DFT results

mBEEF run on K2PdF4 (P4/mmm), O substituting for F, 1 in 16 (remark: doubtful: it includes the strain energy of another functional's geometry) finished: substitution energy E_sub = 2.6 eV
DFT-LDA run on reidite (ZrSiO4) (I41/a), In substituting for Si, 1 in 10 (remark: doubtful: it includes the strain energy of another functional's geometry) finished: substitution energy E_sub = 6.7 eV